| formula | symmetry | case | functional | result |
|---|---|---|---|---|
| InGaSe2 | R3m | - | PBE+D3(BJ) | mean electron effective mass 0.08 electron masses |
| HfTi3O8 | P2/m | Cl substituting for O (site 3 of 4), 12.5% Cl | PBE+U | theoretical widest gap near the Fermi level 0.882 eV; theoretical gap between filled and empty levels 0.333 eV |